With N12, we obtain for NaCaP (F-43m) a static dielectric constant ε0 of 10.7.
With PBEsol, we obtain for CuRuSi2 (No. 123) an average DOS within approximately ±0.4 eV of the Fermi level of 0.374 states/eV per atom.
With r2SCAN+rVV10, we obtain for Cu2In2SnSb (No. 160) (remark: doubtful) an average DOS within approximately ±0.2 eV of the Fermi level of 0.307 states/eV per atom.
Calculations on CaMg6Pr (No. 187) with BEEF-vdW yield an enthalpy of formation of -0.06 eV per atom.
With SevenNet-0 (machine-learned potential), we obtain for AuRh7 (No. 225) a volume per atom of 14.7 A^3/atom.
Calculations on In2Ga2AsSb3 (No. 166) (with the lattice vectors of In2Ga2PSb3) with HSE12s yield a computed E_gap of 0.00 eV.
Calculations on HgZn4S4Te (No. 44) with PET-OMat-S (machine-learned potential) yield a volume per atom of 23.1 A^3/atom.
Calculations on Mg3ZnS4 (No. 215) with r²SCAN yield a computed direct band gap of 3.588 eV.
With r2SCAN0, we obtain for SeO2 (selenium(IV) oxide) (No. 19) a computed direct band gap of 5.863 eV.
With WC, we obtain for MgAg2TeSe4 (No. 74) (Imma site ordering, fraction of unlike pairs = 62%) (remark: doubtful: it includes the strain energy of another functional's geometry) a relative energy vs. the Imma ordering with 46% heteroatomic pairs of 8.321 meV atom⁻¹.
Calculations on FrRbNaSb (P-3m1) with PBEsol yield an enthalpy of formation of -0.39 eV per atom.
With rigid-ion Morse (force field), we obtain for Zn2SnSiO6 (No. 146) a bulk modulus B0 of 218 GPa.